ScPd5As (space group P4/mmm) was studied in SevenNet-l3i5 (machine-learned potential), where its energy of formation equals -0.71 eV per atom.

In4Al2AsBi5 (space group P3m1) was studied in PET-MAD-S 1.6 (machine-learned potential), where its energy of formation equals -0.08 eV per atom.

Within GGA-PBEsol, Cs4In4PoTe3 (space group I4mm) (remark: without LO-TO splitting) is found to have a top optical phonon of 109 cm⁻¹.

KHBr2 (space group P63/mmc) was studied in r2SCAN+D3(BJ), where its mean electron mass equals 0.43 electron masses.

ordered GeS0.5Te1.5 (space group Cm) (biaxial ε∥ = -0.8%, (001) plane) was studied in HSE06+D3(BJ), where its computed band gap equals 0.23 eV.

Rh2CuAl (space group P4/mmm) was studied in GGA-PBEsol, where its elastic constant C13 equals 180.8 GPa, its elastic constant C33 equals 292.8 GPa, its elastic constant C44 equals 134.6 GPa, its Poisson's ratio (Hill average) equals 0.321, its longitudinal speed of sound in a polycrystal equals 5.913 km/s and its transverse speed of sound in a polycrystal equals 3.036 km/s.

SrMgInAl2 (space group Imm2) was studied in TPSS, where its energy of formation equals -0.21 eV per atom.

Within vdW-DF3-opt1, yttrium niobate (YNbO4) (space group F-43m) is found to have a bulk modulus of 66 GPa.

Zn4NiAu (space group P4/mmm) (in the Pt4NiAu lattice) was studied in GGA-PBEsol, where its density of states within about 0.2 eV of the Fermi level equals 0.377 states/eV per atom.

Within HSE, Y2AgAuTe (space group Amm2) is found to have a volume of 26.7 Å³ per atom.

Within LDA (VWN), ScInGaN3 (space group P3m1) (remark: doubtful) is found to have a hole mass (harmonic mean over directions) of 0.665 m_e.

ZrTi3N2S2 (space group P3m1) was studied in r²SCAN, where its resistivity from phonons at 300 K (in the basal plane) equals 20.59 μΩ cm, its resistivity from phonons at 300 K (along c) equals 44.70 μΩ cm, its electron-phonon coupling constant λ equals 0.467 and its electrons' mean free path at 300 K equals 5.249 nm.

Ta2VC (space group P63/mmc) was studied in SevenNet-0 (machine-learned potential), where its lowest optical phonon at the zone centre (negative if imaginary) equals 28.97 cm⁻¹.

BaPt2Al2 (space group I4/mmm) (in the BaPt2Zn2 lattice) was studied in r2SCAN+SOC, where its density of states within about 0.2 eV of the Fermi level equals 0.511 states/eV per atom.

BaZnPt2O6 (space group Amm2) was studied in r²SCAN, where its lowest optical phonon at the zone centre (negative if imaginary) equals 83.06 cm⁻¹, its mean electronic relative permittivity equals 7.121 and its long-wavelength refractive index (mean over directions) equals 2.668.

AuInTe4 (space group C2/m) (-1.5% biaxial strain in the (001) plane) was studied in PET-OMat-S (machine-learned potential), where its energy relative to the unstrained cell equals 2.573 meV/atom and its mean in-plane stress, positive in tension equals -0.843 GPa.

Within SCAN, Mo4V2C3 (space group P31m) is found to have a volume of 11.9 Å³ per atom.

potassium niobate (KNbO3) (space group P4mm) (uniaxially strained by -2% along [001]) was studied in DD-r2SCANH, where its computed band gap equals 3.43 eV.

HfCuSi2 (space group P4/nmm) (biaxial ε∥ = -2.4%, (001) plane) was studied in PET-OMat-S (machine-learned potential), where its energy relative to the unstrained cell equals 14.29 meV/atom and its mean in-plane stress, positive in tension equals -6.149 GPa.

Within r²SCAN, Zn2Ga3AlO8 (space group R-3m) (remark: doubtful) is found to have a hole mass (harmonic mean over directions) of 1.808 m_e.

V3TiRh2 (space group P4mm) was studied in r²SCAN, where its lowest optical phonon at the zone centre (negative if imaginary) equals 91.86 cm⁻¹.

Within HSE, NbTiSi (space group I4/mmm) is found to have a volume of 15.6 Å³ per atom.

Within rev-vdW-DF2, Nb3Mo2Rh (space group P4/mmm) is found to have an energy of formation of -0.21 eV per atom.

MgZnSe2 (space group P-4m2) was studied in WC, where its computed band gap equals 1.72 eV.